Calculated properties

According to DFT (PBE), tetragonal scandium arsenate (I4<sub>1</sub>/a) has a shear modulus G of 65.3 GPa and a Young's modulus (Y) of 172 GPa.